DFT results

HSE06 run on KLiAgVO₄ (I4̄) finished: computed bandgap = 4.14 eV
r2SCAN+SOC run on TaNbW₂ (Fm3̄m), neutral point defect v_Ta, 32-atom simulation cell finished: DOS within ~0.4 eV of EF = 0.738 states/eV per atom
r2SCAN run on SrHfCu4Al2 (P-6m2), Zn substituting for Cu (7-fold site), 1 in 16 finished: cell length a = 4.269 Å, unit-cell parameter c = 9.001 Å, ⟨d⟩ from the doped site to its 7 NNs = 2.746 Å, ΔV/V (per-atom volumes) = 0.453 %
PET-MAD-S 1.6 (machine-learned potential) run on Hf₂Zr₂N₃ (C2/m) finished: atomic volume = 13.6 A^3/atom
HSE06 run on SrZn₂Sb₂O₈ (P3̄) finished: atomic volume = 17.4 A^3/atom
HSE06 run on Ta2NbMoC3 (R3m), Mn substituting for Ta (3-fold site), 1 in 8 finished: DOS within ~0.4 eV of EF = 0.242 states/eV per atom, spin polarization near the Fermi level = 2.33 %, cell spin magnetic moment = 4.168 Bohr magnetons, largest local magnetic moment (spin contribution) = 3.868 Bohr magnetons
r2SCAN run on RbBS₂(112̄0) slab (R3̄c), 7.9 Å thick film finished: ionization potential (IP) = 4.17 eV
DSH run on Al3As2Sb (P63mc) finished: computed maximum gap around the Fermi energy = 1.533 eV, computed energy separation between the highest filled and lowest empty states = 1.533 eV
rigid-ion Morse (force field) run on TiGe₂O₆ (C222) finished: max. Γ phonon freq. (computed cell) = 1038 cm⁻¹
r2SCAN run on K2NiF4-type potassium tetrafluorocobaltate(II), (001) slab, 13.0 Å thick film finished: surface energy per unit area = 0.23 J m-2
HSE06 run on KCeSe₄(100) slab (P4/nbm), 12.5 Å thick film finished: total magnetic moment per atom = 0.17 μB/atom
PBEsol+DMFT run on MgCu₂O₃ (Pmmn), point defect Na_Cu, with 12.5% sodium finished: largest long-lived d-shell local moment in the paramagnetic state = 0.820 Bohr magnetons, largest equal-time local magnetic moment of any d shell = 0.984 Bohr magnetons
r2SCAN+rVV10 run on NiV₂F₁₂ (P1̄), isolated sheet, 2-layer stack (remark: doubtful) finished: orientationally averaged effective hole mass (harmonic average) = 8.246 m_0
r2SCAN run on Ru₅Rh, (100)-cut slab, thickness ≈ 12 Å, indexed as {10-11} in the underlying hexagonal cell, Co substituted for the outermost Ru finished: DOS within ~0.2 eV of EF = 1.046 states/eV per atom, spin polarization near the Fermi level = -6.17 %, largest local magnetic moment (spin contribution) = 1.974 Bohr magnetons
HSE06 run on La₃MnGaSe₇ (P6₃), point defect Te_Se (site 2 of 3), 1 out of 28 (remark: not the ground state) finished: substitutional energy = 0.80 eV
MS0 run on Ti₃C (Immm) (remark: doubtful: it includes the strain energy of another functional's geometry) finished: formation energy from the elements = -0.44 eV/atom
PET-OMat-S (machine-learned potential) run on Ti₂GaN (R3m) finished: bulk modulus B = 149 GPa [lab value: Ti2GaN (P63/mmc): bulk modulus 189 GPa (anvil cell compression)]
AM05 run on CaZnP(110) slab (C2/m), 14.9 Å thick film finished: WF = 3.10 eV
PBEsol run on PdRh₄Pt₃Ag₄ (Cm) finished: atomic volume = 14.9 A^3/atom
PBEsol run on Ti₄Co₇Ge₆ (Im3̄m), point defect Ta_Ti, 1 out of 8 finished: cell length a = 7.570 Å, ⟨d⟩ from the doped site to its 12 NNs = 2.708 Å, ΔV/V (per-atom volumes) = 0.411 %
r2SCAN+SOC run on TiRuSi (Pnma) finished: DOS within ~0.4 eV of EF = 0.444 states/eV per atom
WC run on LaCuO₃(010) slab (Pbcm), 12.6 Å thick film finished: ionization potential (IP) = 4.58 eV
HSE06 run on BaSrSe₂O₆ (R3̄), point defect S_Se, 1 out of 8 finished: computed maximum gap around the Fermi energy = 5.537 eV, computed energy separation between the highest filled and lowest empty states = 5.537 eV
HSE06 run on Pb₅CdS₆(010) slab (C2/m), 12.3 Å thick film finished: surface energy per unit area = 0.27 J m-2
r2SCAN run on CaLaNi₄Ge₂(112̄0) slab (P6̄m2), 6.1 Å thick film finished: WF = 3.52 eV
TASK run on carborundum, point defect P_Si in a sheet, with 6.25% phosphorus finished: computed maximum gap around the Fermi energy = 2.281 eV, computed energy separation between the highest filled and lowest empty states = 0.685 eV
TM run on Hf₂ZrIrAu₂Al₃ (Amm2) (remark: doubtful: it includes the strain energy of another functional's geometry) finished: formation energy from the elements = -0.71 eV/atom
r2SCAN run on LaYSc₂Cu₄O₈ (C2/m) finished: formation energy from the elements = -2.52 eV/atom
SevenNet-0 (machine-learned potential) run on InGeO3 (P-31m) (remark: without LO-TO splitting) finished: highest optical phonon frequency at Γ = 714 cm⁻¹
r2SCAN run on La2RuZn4 (P4/nmm), (100) surface, 7.1 Å film finished: DOS within ~0.2 eV of EF = 0.385 states/eV per atom
r2SCAN run on Fr₂WOCl₅ (I4mm), point defect F_O, 1 out of 4 finished: DOS within ~0.4 eV of EF = 0.439 states/eV per atom
r2SCAN run on PdAu8Zn6 (R-3), (0001) surface, 10.6 Å film (remark: doubtful) finished: DOS within ~0.2 eV of EF = 0.253 states/eV per atom